First-principles data

gaseous Zr(SiMe3)(NMe2)3 by PBE0-D3(BJ) => distance from the central Zr to the ligand Si atom 2.772 angstrom, distance from the central Zr to the ligand N atom 2.029 angstrom, q_IAO of the central Zr 1.16 e, net atomic charge of the central zirconium atom by Bader partitioning 2.15 e